First-principles data

* Ca4Ti3O10 (I4/mmm), at 10 GPa: r2SCAN effective mass of electrons 0.61 m₀
* tetragonal SiPd₂ (I4/mmm), under +1.12% shear between [100] and [001]: r2SCAN (remark: doubtful) average band velocity magnitude at EF 8.275 10⁵ m/s
* tetragonal InV₂FeN (P4/mmm), lattice fixed to that of FeCo₂InN: PBEsol+SOC calculated Eg 0.0 eV
* monoclinic Co₂WNb₃Si₄ (C2): PET-OMat-S (machine-learned potential) polycrystalline shear modulus in the Voigt-Reuss-Hill approximation 131.1 GPa, Young's modulus E in the Hill approximation 324.9 GPa, Poisson's ratio (Voigt–Reuss–Hill average) 0.239, aggregate compressional wave velocity VP 6.822 km s⁻¹, vt (polycrystal) 3.997 km s⁻¹, ΘD (elastic) 547.3 K
* monoclinic LiH₄PCO₃ (P2₁/c): r2SCANh calculated minimum direct band gap 7.618 eV
* Nb3CrN3 (Immm): LDA mean atomic volume 11 A^3/atom
* Cu5O8 (F-43m): PET-OMat-S (machine-learned potential) mean atomic volume 11 A^3/atom
* cubic NiSc (Pm3̄m): r2SCAN density of states within about 0.2 eV of the Fermi energy 0.652 states/eV per atom, average band velocity magnitude at EF 6.081 10⁵ m/s, polycrystalline shear modulus in the Voigt-Reuss-Hill approximation 48.77 GPa, Young's modulus E in the Hill approximation 128.4 GPa, elastic constant C11 179.0 GPa, elastic constant C12 85.87 GPa
* tetragonal Sr₂GeO₄ (I4/mmm): PBEsol absorption edge at α = 10 μm⁻¹ 4.015 eV, R at 589 nm 12.71 %, refractive index at 589 nm 2.108, 589 nm extinction coefficient 0.000, refractive index at 193 nm 2.432, 193 nm extinction coefficient 0.883
* MnNi3Se2S2 (Cmm2): MS1 (remark: doubtful: it includes the strain energy of another functional's geometry) formation energy per atom -0.3 eV per atom
* cubic TaRb₃Se₄ (I4̄3m): PBEsol harmonic average of the effective mass of holes over crystal directions 1.166 m₀
* orthorhombic Al₃Au₃Zr₂Sc (Amm2), lattice fixed to that of ScZr₂Cu₃Al₃: PBEsol density of states within about 0.2 eV of the Fermi energy 0.383 states/eV per atom